* NbTa₂Ge₂Si₄ (Fmm2, No. 42): r2SCAN+SOC density of states within about 0.2 eV of the Fermi level 0.277 states/eV per atom